We ran PBEsol on GeZrTi2O8 (space group I-4m2) and found that its formation energy per atom is -2.6 eV/atom.

When BaSi2 (space group P6/mmm) is calculated with PBE, the D(E) averaged from about 0.2 eV below to about 0.2 eV above E_F is 0.611 states/eV per atom and the Fermi velocity averaged over the Fermi surface is 5.591 10⁵ m/s.

We ran HSE06@PBE on Ba2ZnAsBi (space group Ima2, no. 46) (ε_[100] = +2.4%, uniaxial) and found that its theoretical minimum direct band gap is 0.839 eV.

We ran PET-OMat-S (machine-learned potential) on scandium indium nitride (ScInN2) (space group Pm, no. 6) (ε_[100] = +3%, uniaxial) and found that its V/N is 12 Å^3/atom.

When gallium aluminum arsenide (Ga3AlAs4) (space group Amm2, no. 38) is calculated with revPBE+D3(BJ), the theoretical VBM–CBM gap is 0.8 eV. Measurements on Ga0.75Al0.25As (alloy, F-43m) find a band gap of 1.81 eV (film, 300 K, direct, reflectivity).

We ran r²SCAN on Os (space group P63/mmc) and found that its D(E) averaged from about 0.2 eV below to about 0.2 eV above E_F is 0.561 states/eV per atom and its Fermi velocity averaged over the Fermi surface is 8.152 10⁵ m/s.

When MgGeO2 (space group Cm, no. 8) is calculated with HSE06@PBE, the theoretical VBM–CBM gap is 2.1 eV.

We ran PBE on niobium molybdenum nitride (NbMoN2) (space group P-6m2, no. 187) and found that its V/N is 10 Å^3/atom.